With harmonic transition-state theory on rev-vdW-DF2, we obtain for BH3(ads) → BH2(ads) + H(ads) on Mo(110) at an I precoverage of 6.2 nm⁻² (A = 1.12 nm²) (remark: this method missed its lab check on clean surfaces' barriers) a log10 of the forward rate constant in s⁻¹ (200 °C) of 12.4, a log10 of the forward rate constant in s⁻¹ (300 °C) of 12.6, a log10 of the forward rate constant in s⁻¹ (400 °C) of 12.6 and a log10 of the backward rate constant in s⁻¹ (300 °C, per site at unit coverages) of 8.8.
With harmonic transition-state theory on RPBE//rev-vdW-DF2, we obtain for (CH3)3CNH2(ads) → CH3C(CH2)(CH3)NH2(ads) + H(ads) on Ru(0001) at a F precoverage of 11.8 nm⁻² (A = 1.02 nm²) (remark: the barrier may be too high, as the path starts above the reactants' lowest state; may be too fast, as any rise to the separated fragments isn't counted) a log10 of the forward rate constant in s⁻¹ (200 °C) of -9.2, a log10 of the forward rate constant in s⁻¹ (300 °C) of -5.5 and a log10 of the forward rate constant in s⁻¹ (400 °C) of -2.9.
Calculations on the elementary step cyclo[C(CH2)CHCHCHCH]* → cyclo[C(CH)CHCHCHCH]* + H* on the Ir(100) surface with harmonic transition-state theory on rev-vdW-DF2 (remark: this method missed its lab check on barriers) yield a log10 of the forward rate constant in s⁻¹ (200 °C) of 6.2, a log10 of the forward rate constant in s⁻¹ (300 °C) of 7.4, a log10 of the forward rate constant in s⁻¹ (400 °C) of 8.2, a log10 of the backward rate constant in s⁻¹ (300 °C, per site at unit coverages) of 7.0 and a log10 of the reaction probability per collision from the gas (300 °C) of 0.0.
With harmonic transition-state theory on rev-vdW-DF2, we obtain for the reaction Hf(NH3)I2* → HfI2* + NH3* on Hf/N-terminated HfN(100) (remark: this method missed its lab check on barriers) a log10 of the forward rate constant in s⁻¹ (200 °C) of 6.6, a log10 of the forward rate constant in s⁻¹ (300 °C) of 7.7, a log10 of the forward rate constant in s⁻¹ (400 °C) of 8.5 and a log10 of the backward rate constant in s⁻¹ (300 °C, per site at unit coverages) of 6.0.